Calculated properties

We ran r2SCAN ΔSCF on an Al atom (bonded to 4 O at 1.81 to 1.99 Å and 1 N at 1.93 Å; 2.0 Å into the amorphous Al2O3 from the electrode's outer plane) in a stack of Al2O3 (amorphous) contacted on both sides by TiN(001) (remark: atoms' shifts narrowly missed their lab check; one small model of the interface; the stack has a lower, rebuilt form; the oxide's binding energies are probably too high) and found that its core-level Al 2p binding energy (from the Fermi level, calibrated to one measured line) is 75.38 eV.